DFT results

Calculations on a shorted capacitor of polar (Pca21) Hf0.5Zr0.5O2 (001) on Ti-ended TiN(111) and under RuAl(110) (8 cation planes thick, ordered alloy, rock-salt TiN and CsCl-type RuAl strained to fit the film, abrupt single-domain model, polarization counted from cubic fluorite, polarized away from the top interface) with r2SCAN+rVV10 (remark: not checked against measurements; the film became distorted at an interface) yield a zero-field out-of-plane polarisation of the structure at the film centre, referenced to the cubic fluorite phase of 43.8 μC cm⁻², an electric flux density D at mid-thickness of the film of 40.8 μC cm⁻², a relative change in out-of-plane lattice spacing from bulk to film center at the same in-plane lattice of 0.3 % and an avg. out-of-plane polar cation–anion offset (bulk) of 0.29 Å.
With r2SCAN+rVV10, we obtain for a shorted capacitor of polar (Pca21) Hf0.5Zr0.5O2 (001) between W(110) electrodes (8 cation planes thick, ordered alloy, bcc W strained to fit the film, abrupt single-domain model, polarization counted from cubic fluorite, with V in place of all the outermost cations and 1/2 O added for each outermost cation at its top interface, polarized toward the top interface) (remark: not checked against measurements) a zero-field out-of-plane polarisation of the structure at the film centre, referenced to the cubic fluorite phase of 62.0 μC cm⁻², a relative change in out-of-plane lattice spacing from bulk to film center at the same in-plane lattice of -0.4 % and an avg. out-of-plane polar cation–anion offset (bulk) of 0.29 Å.
With r2SCAN+rVV10, we obtain for a short-circuited capacitor of tetragonal P4mm PbZr0.5Ti0.5O3(001) with Co-terminated CoAl(001) electrodes (16 cation planes thick, ending in (Zr,Ti)O2 below and PbO above, ordered alloy, CsCl-type CoAl strained to fit the film, abrupt single-domain model, polarized away from the top interface) (remark: not checked against measurements; a band edge is near the Fermi level in r2SCAN+rVV10, so carriers may spill into the film) a zero-field P⊥ of the film-center structure of 74.1 μC cm⁻².
With r2SCAN+rVV10, we obtain for the Mo(110)/w-Al0.67Sc0.33N(0001)/Mo(110) capacitor in short circuit (8 cation planes thick, ordered alloy with zigzag chains of the rarer cation, bcc Mo strained to fit the film, abrupt single-domain model, with W in place of the metal of the electrode's first plane at its top interface, polarized away from the top interface) (remark: not checked against measurements) a zero-field OOP polarization of the mid-film geometry (layered-hexagonal ref.) of 108.9 μC cm⁻², an electric flux density D at mid-thickness of the film of 110.2 μC cm⁻², a relative change in out-of-plane lattice spacing from bulk to film center at the same in-plane lattice of 0.3 % and an avg. out-of-plane polar cation–anion offset (bulk) of 0.50 Å.
With r2SCAN+rVV10, we obtain for a shorted capacitor of wurtzite Ga0.67Sc0.33N (0001) between Si-ended NiSi2(111) electrodes (8 cation planes thick, ordered alloy with zigzag chains of the rarer cation, fluorite-type NiSi2 strained to fit the film, abrupt single-domain model) (remark: not checked against measurements) a zero-field OOP polarization of the mid-film geometry (layered-hexagonal ref.) of 114.9 μC cm⁻², an electric flux density D at mid-thickness of the film of 114.7 μC cm⁻², a relative change in out-of-plane lattice spacing from bulk to film center at the same in-plane lattice of 0.1 % and an avg. out-of-plane polar cation–anion offset (bulk) of 0.58 Å.
With r2SCAN+rVV10, we obtain for a shorted Hf0.5Zr0.5O2-based FeCAP (Pca21 phase, (111) orientation) with Ir(111) electrodes (6 cation planes thick, ordered alloy, fcc Ir strained to fit the film, abrupt single-domain model, polarization counted from cubic fluorite, with 1/2 H added for each outermost cation at its top interface, polarized toward the top interface) (remark: not checked against measurements) a zero-field out-of-plane polarisation of the structure at the film centre, referenced to the cubic fluorite phase of 32.4 μC cm⁻², an electric flux density D at mid-thickness of the film of 32.1 μC cm⁻², a relative change in out-of-plane lattice spacing from bulk to film center at the same in-plane lattice of 0.0 % and an avg. out-of-plane polar cation–anion offset (bulk) of 0.17 Å.
With r2SCAN+rVV10, we obtain for a short-circuited Ni(001)/PbZr0.5Ti0.5O3(001)/Ni(001) capacitor with a tetragonal P4mm film (16 cation planes thick, ending in (Zr,Ti)O2 below and PbO above, ordered alloy, fcc Ni strained to fit the film, single domain, polarized away from the top interface) (remark: not checked against measurements; an interface reacted; carriers spilled into the film in r2SCAN+rVV10, so barriers and fields reflect a pinned band edge, not the interface) a zero-field P⊥ of the film-center structure of 74.2 μC cm⁻² and an electric flux density D at mid-thickness of the film of 72.0 μC cm⁻².
With r2SCAN+rVV10, we obtain for an orthorhombic (Pca2_1) Hf0.5Zr0.5O2(001) ferroelectric capacitor with Mo(110) electrodes at zero bias (8 cation planes, ordered alloy, bcc Mo strained to fit the film, single-domain abrupt model, P vs cubic fluorite, top-interface electrode layer of Nb instead of Mo, P↓ away from the top) (remark: not checked against measurements) a zero-field out-of-plane polarisation of the structure at the film centre, referenced to the cubic fluorite phase of 59.3 μC cm⁻², an electric flux density D at mid-thickness of the film of 60.8 μC cm⁻², a relative change in out-of-plane lattice spacing from bulk to film center at the same in-plane lattice of -0.2 % and an avg. out-of-plane polar cation–anion offset (bulk) of 0.29 Å.